B3LYP-D4/C-PCM with 12 explicit outer waters predicts that [MoOF(OH)₃]⁻ dissolved in water (square pyramidal, doublet) has an average molybdenum–fluorine bond length of 1.987 angstrom, an average molybdenum–oxo bond length of 1.691 angstrom, a mean Mo–O(hydroxo) distance of 1.968 angstrom, a no. of H-bonds donated to outer H₂O of 3 and a count of accepted hydrogen bonds from outer-sphere water of 6.